DFT results

We ran r²SCAN on Cd(Ni) in tetragonal Ni2B (#140) (1 in 16) and found that its electronic density of states near the Fermi level (within about 0.4 eV) is 0.566 states/eV per atom.
When a neutral Ta vacancy in HfTa2C2 (Immm) (35-atom cell) is calculated with TASK, the electronic density of states near the Fermi level (within about 0.4 eV) is 0.302 states/eV per atom.
We ran optB88-vdW on Si substituting for C (next to 3 Ta and 3 Zr) in Zr2Ta2WC5 (C2/m) (1 in 15) and found that its electronic density of states near the Fermi level (within about 0.4 eV) is 0.284 states/eV per atom.
When W(Al) (site 2 of 2) in D022 VAl3 (16.7% W) is calculated with HSE, the electronic density of states near the Fermi level (within about 0.4 eV) is 0.420 states/eV per atom.